zinc blende CdTe [F-43m, no. 216], defect pair of a vacancy on the cadmium sublattice and bromine substituting for tellurium, charge -1, atom: Br with 3 Cd at 2.84 Å, part of the defect / PBEsol ΔSCF on r2SCAN geometries (remark: such values missed their lab check, which had only other elements) / Br 3d XPS chemical shift vs. Br on the Te site (q = +1): -0.64 eV